Calculated properties

With optB88-vdW//r2SCAN+rVV10, we obtain for dicarbonyl(cyclopentadienyl)(ethyl)ruthenium adsorbed on a full inhibitor layer of aniline (bound by aniline → C6H6N* + ½ H2; 1.9 per nm²) on bare (0001) face of ruthenium (A = 1.57 nm² per cell) (remark: not checked against measurements) an adsorption energy for molecular (undissociated) adsorption, negative if favourable of -1.44 eV.

With r2SCAN with semicore states, we obtain for a Zn atom (bonded to 4 O at 1.90 to 2.17 Å) in a-InGaZnO4 (low density, 4.75 g/cc) (pristine structure from quench run 8) (remark: such values missed their lab check; a learned potential made the glass) a QCC C_Q for Zn-67 of 35.7 MHz.

Calculations on wurtzite AlN with 4.17% Zn and 4.17% Hf on the cation sublattice (0 GPa, Al44Zn2Hf2N48 quasirandom supercell, single configuration) with DFT (LDA) yield an open-circuit LA velocity along c, vL^D of 9.80 km/s.

With r2SCAN-D4//ωB97X-D3(BJ), we obtain for gaseous Me2SO2 (name: dimethyl sulfone) (remark: this method's mean absolute error is over its lab check's limit) an IP_vert of 10.46 eV.

Calculations on gaseous HfS2 (name: hafnium disulfide) with ωB97M-V//ωB97X-D3(BJ) yield a ΔE for cation relaxation from the neutral equilibrium structure of -0.33 eV and an energy change of the anion on relaxation from the neutral geometry of -0.11 eV.

Calculations on a Zn atom (bonded to 4 O; 3.38 Å from the defect) at interstitial H (charge +1; as a hydroxyl; nearest metals Ga at 2.4 Å, In at 2.6 Å, In at 2.7 Å, In at 3.0 Å and Ga at 3.3 Å) in amorphous indium gallium zinc oxide with an atomic ratio of In:Ga:Zn = 2:2:1 with DFT-r2SCAN (remark: such values missed their lab check; a learned potential made the glass; includes a lasting rearrangement of the glass) yield a QCC C_Q for Zn-67 of 14.2 MHz and an electric field gradient asymmetry parameter of 0.78.

Calculations on the surface reaction CHCHCCHO_ads → CHCHCCO_ads + H_ads on single-crystal Cu(111) with harmonic transition-state theory on rev-vdW-DF2 (remark: this method missed its lab check on barriers) yield a log10 k_fwd (s⁻¹) at 200 °C of 4.7, a log10 k_fwd (s⁻¹) at 300 °C of 6.3, a log10 k_fwd (s⁻¹) at 400 °C of 7.4 and a base-10 logarithm of the per-site reverse rate constant in s⁻¹ at 300 °C and unit coverages of 7.7.

Calculations on aqueous-phase Si–O bond rupture by OH⁻ in a strained SiO2 model (Si(OH)2-O unit of the Si(OH)2O(SiH2O)2 ring) (1 M etchant, 3 more waters treated explicitly, associative channel) with ωB97M-V/C-PCM//B3LYP-D4 (remark: this method missed its lab check) yield a ΔG‡ at 25 °C (maximum rise in G from the reactants or any prior minimum) of 54.9 kJ/mol and a common logarithm of the transition-state theory (TST) rate per bond per second in 1 molar etchant at 25 °C of 3.2.

With ωB97M(2)//PBE0-D3(BJ), we obtain for the gas-phase reaction SnH3(NiPr2) → SnH2 + HNiPr2 (remark: not checked against measurements) an enthalpy of activation at 298 K (one step) of 183.6 kJ/mol.

With ωB97M-V/SMD//B3LYP-D4, we obtain for the reaction of H3O⁺(aq) with the SiO2 model cluster Si(OSiH3)2(OCH3)-OSiH3 that hydrolyzes the Si–O bond (1 M etchant, 3 more waters treated explicitly, associative channel) (remark: this method missed its lab check; probably too high, as the hydronium must stay beside the bond) an electronic energy of the reactant complex relative to the isolated reactants of -38.1 kJ/mol, an electronic energy ΔE of transition state 1 (2 hydrogen transfers and Si–O bond formation) referenced to the free reactants of 20.7 kJ/mol, an electronic energy change from the separated reactants to the first intermediate (adduct) of 14.7 kJ/mol, an INT2 (adduct) electronic energy relative to infinitely separated reactants of 14.4 kJ/mol, an electronic energy ΔE of the second TS (rupture of the Si–O bond) measured from the separated reactants of 17.1 kJ/mol and an Eel(product complex) − Eel(separated reactants) of -22.4 kJ/mol.

With harmonic transition-state theory on rev-vdW-DF2, we obtain for the bond-breaking step NH3* → NH2* + H* on oxygen-precovered molybdenum (110), 8.0 O nm⁻² (in-plane cell area 1.12 nm²) (remark: this method missed its lab check on clean surfaces' barriers) a log10 k_fwd (s⁻¹) at 200 °C of 3.8, a log10 k_fwd (s⁻¹) at 300 °C of 5.3, a log10 k_fwd (s⁻¹) at 400 °C of 6.4 and a base-10 logarithm of the per-site reverse rate constant in s⁻¹ at 300 °C and unit coverages of 2.0.

Calculations on a vacancy of C next to interstitial H in 4H-SiC (P63mc) (4H polytype, charge -1, on the C site with 4 Si at 1.89 Å) with DFT-r2SCAN (remark: such values missed their lab check; the frozen core may make Si's shifts 10 to 20% too large) yield a silicon 2p initial-state core-level shift (CLS) in binding energy with respect to the pristine crystal, for the one atom with the lower value among 2 inequivalent types 1.7 Å from the center of the defect of -1.03 eV, an initial-state ΔEB(Si 2p) w.r.t. perfect crystal (one atom at r = 1.7 Å from defect center, higher-valued of 2 site types at this r) of -0.95 eV, a mean initial-state Si 2p binding energy shift of 2 atoms at 2.0 Å from the defect centre, relative to the pristine crystal of -0.23 eV and a mean initial-state Si 2p binding energy shift of 2 atoms at 3.2 Å from the defect centre, relative to the pristine crystal of -0.33 eV.

Calculations on Ni migration by the vacancy mechanism in Ti5Si3 (P63/mcm) (on Ti's site, paired with a vacancy of Ti) with DFT-r2SCAN (remark: not checked against measurements; a lower electronic state may exist) yield an Eb(solute–vacancy), with Eb > 0 for attraction of 0.07 eV.

With r2SCAN+rVV10, we obtain for one Sc atom on a free-standing pristine PtSe2 monolayer with the octahedral 1T structure (at its final position after adsorption) (remark: this method missed its lab check) a vertical distance from the sheet midplane of 1.43 Å.

With LAK ΔSCF on r2SCAN geometries, we obtain for a hydroxyl's O at interstitial H (charge +1) in amorphous In-Zn oxide (In:Zn = 1:1) (remark: a learned potential made the glass; without the cell's charged background, about 0.2 eV higher per unit of positive charge; some sites aren't minima in HSE06; most sites include a lasting rearrangement of the glass) a ΔEB(O 1s) relative to the O average in the defect-free film (mean of the 3 sites coordinated to 3 Zn) of 1.44 eV.

With DFT-HSE06, we obtain for an O vacancy in amorphous In-Ga-Zn oxide (In:Ga:Zn = 5:1:6) (mean over 3 sites with 1 In + 3 Zn around the O site) (remark: a learned potential made the glass; not checked against measurements) a lowest single-hop vacancy migration barrier, charge +2 of 0.55 eV.

Calculations on the reaction [CH3S]* + HfCl4 → Cl* + [CH3S]HfCl3 at a full inhibitor layer of methanethiol (bound by MeSH → CH3S* + ½ H2; 8.1 per nm²) on bare (110) face of tungsten (1.48 nm² periodic slab, gas held at 10 Pa) with transition-state theory on r2SCAN+rVV10 (remark: not checked against measurements; from a constrained structure, not a true saddle; the final products' energy is unknown; with estimated vibrations) yield a log10(r_net / s⁻¹) per site at 150 °C, competing reactions neglected of -19.1, a log10(r_net / s⁻¹) per site at 250 °C, competing reactions neglected of -15.8 and a log10(r_net / s⁻¹) per site at 350 °C, competing reactions neglected of -13.4.

Calculations on AlB2-type TaB2 (P6/mmm) (r2SCAN structure) with r2SCAN + SOC yield an average Fermi velocity of 9.96 ×10⁵ m/s.

Calculations on the reaction Si-N + H2O → Si-OH + H-N of one molecule with one Si-N bond in amorphous SiOCN containing 11 atomic percent hydrogen (modeled as Si40O40N18C10H14) (attack at Si bearing 2 O and 2 N, on one 1.75 Å bond picked for its low-lying product, the leaving N shared by 3 Si at 125° and 126° to the bond) with r2SCAN on r2SCAN+rVV10 geometries (remark: barely checked against measurements; the glass is a bond-switching model; probably about 0.2 eV too low, to judge by coupled cluster on molecules) yield an ETS (vs. free gas + empty glass) of 1.22 eV and an activation barrier ΔE‡ referenced to the molecule's most stable precursor state at the bond of 1.73 eV.

With ωB97M-V//r2SCAN+rVV10, we obtain for the reaction Ru(PhEt)(Et-chd) → Ru(PhEt)* + Et-chd (Ru(PhEt)(Et-chd) = (1-ethyl-1,4-cyclohexadiene)(ethylbenzene)ruthenium) at a full inhibitor layer of (dimethylamino)trimethylsilane (bound by SiMe3(NMe2) + H* → SiC3H9* + C2H7N; 2.8 per nm²) on a-SiO2 (4.1 OH/nm²) (A = 1.45 nm² per cell) (remark: not checked against measurements; a higher saddle may lie on the way; from a constrained structure, not a true saddle; one patch of a glass that a learned potential made; the constraint may raise the top; the slab has a lower form; the top is only rough) a ΔE‡ relative to the separated reactants of 3.04 eV and a ΔE‡ shift of the TS level by the inhibitor (inhibited − uninhibited, best site on each) of 2.65 eV.

Calculations on an In atom (bonded to 5 O; to 6 O without the defect; 3.71 Å from the defect) at an O vacancy holding one H (charge +1; as H on metal; the missing O was bonded to 3 In and 1 Ga; nearest metals In at 1.9 Å, In at 2.5 Å, In at 2.6 Å, Ga at 2.7 Å and Zn at 3.0 Å) in amorphous indium gallium zinc oxide with an atomic ratio of In:Ga:Zn = 1:2:1 with DFT-r2SCAN (remark: such values missed their lab check, which had only other elements; a learned potential made the glass; includes a lasting rearrangement of the glass) yield a ¹¹⁵In C_Q of -216 MHz and an electric field gradient asymmetry parameter of 0.80.

With transition-state theory with Eckart tunneling on r2SCAN-D4//ωB97X-D3(BJ), we obtain for the oxidative addition Pt(PF3)3(g) + Si2H6(g) → Pt(SiH3)2(PF3)3(g) (remark: the same calculation in ωB97M-V missed its lab check on rates; may be far slower at low pressure) a log10 k at 100 °C (high-pressure limit, k in cm³ molecule⁻¹ s⁻¹) of -16.6, a log10 k at 200 °C (high-pressure limit, k in cm³ molecule⁻¹ s⁻¹) of -16.2, a log10 k at 300 °C (high-pressure limit, k in cm³ molecule⁻¹ s⁻¹) of -15.9 and a log10 k at 400 °C (high-pressure limit, k in cm³ molecule⁻¹ s⁻¹) of -15.7.

Calculations on HF(ads) on bare β-phase Si3N4(10-10) (coverage 0.76 per nm², reacted: split into F (on Si) and H (on N), 1 F-H bond opened) with ωB97M-V//r2SCAN+rVV10 (remark: not checked against measurements; other products may be lower) yield a ΔE_ads, reactive, from the gas phase (exothermic < 0) of -4.79 eV.

Calculations on ZrO2 in the tetragonal P42/nmc structure with Ba replacing 6.25% of the cations, charge-balanced by vacancies on 3.12% of the O sites (0 GPa, Zr30Ba2O62 quasirandom supercell, single configuration) with DFT-r2SCAN (remark: not checked against measurements; the tetragonal cell is distorted, and is tetragonal only on average) yield a shortest axis of the pseudocubic unit cell of 5.137 Å, a middle pseudocubic lattice parameter of 5.154 Å and a longest pseudocubic lattice constant of 5.250 Å.